Calculated properties

zinc chloride (ZnCl₂), two-dimensional crystal; LDA; calculated energy gap 4.60 eV
AlTaC₂ [#123]; MACE-MPA-0 (machine-learned potential); lowest zone-center optical phonon frequency (negative if imaginary) 54.75 cm-1
Pb₂SrCl₆ [#139]; PBE; lowest zone-center optical phonon frequency (negative if imaginary) -55.27 cm-1
Mn2SSe [P4mm], +1.5% biaxial strain in the (001) plane; r2SCAN; net magnetic moment μ 0.00 Bohr magnetons per atom
ZrCuPb2 [P4/nmm]; PBE (remark: without LO-TO splitting); maximum zone-center phonon frequency (no LO-TO splitting) 160 cm-1
Sn₃TeSe₅ [#156]; PBE+D3(BJ); DOS within ~0.2 eV of EF 0.188 states/eV per atom
LaYOsMg [#216]; PBEsol; DOS within ~0.2 eV of EF 0.720 states/eV per atom; average electron speed at the Fermi level 4.342 10⁵ m/s
ZrSi₃O₈ [#65]; HSE06@PBE; calculated energy gap 5.09 eV
MgNi₂AgGe₂ [#31], applied [100]–[010] shear of +3.38%; PET-OMAD-S (machine-learned potential); strain-induced change in total energy 0.481 meV per atom; shearing stress 0.319 GPa
Sr₂ScTaO₆ [#15]; SCAN (remark: doubtful: it includes the strain energy of another functional's geometry); formation enthalpy -3.55 eV atom⁻¹
indium sulfide (In₂S₃) [#169], cell parameters taken from In₂Se₃; PBEsol; mean nearest-neighbour distance 2.480 Å; mean S-site bond distance (CN = 3) 2.555 Å
W₃AlC₂ [#194]; PET-MAD-S 1.6 (machine-learned potential); bulk elastic modulus 244 GPa
tungsten trisulfide (WS₃) [#221]; revPBE (remark: doubtful: it includes the strain energy of another functional's geometry); ΔE (vs. P6/mmm phase) 40.90 meV per atom
Al₂PCl₂Br [#10]; PBE+D3(BJ); unit cell dimension a 6.674 Å; unit cell dimension b 3.746 Å; unit cell dimension c 12.85 Å; density 2.477 g/cm³; mean nearest-neighbour distance 2.263 Å; β angle of the conventional unit cell 100.3 °
In₄Se₃S [#156], P3m1-type order, 0% pairs of dissimilar atoms; LDA; formation enthalpy -0.54 eV atom⁻¹
InAu₃O₂ [#51]; PBE; lowest zone-center optical phonon frequency (negative if imaginary) 14.80 cm-1